Simulation summary

At the r2SCAN level, Ca₂Rh₅ZnSi₂ in #127 shows a real dielectric function ε1(633 nm) of 0.05 and an imaginary part of the dielectric function at 633 nm of 21.
At the r2SCAN level, Sc₅Mg₂Ag₂Zn in #127 shows a real dielectric function ε1(633 nm) of -4.9 and an imaginary part of the dielectric function at 633 nm of 16.
At the r2SCAN level, Zr₃Cu₄ in #139 shows a real dielectric function ε1(633 nm) of 3.9 and an imaginary part of the dielectric function at 633 nm of 26.
At the r2SCAN level, MoGaB in Cmcm shows a real dielectric function ε1(633 nm) of 17 and an imaginary part of the dielectric function at 633 nm of 13.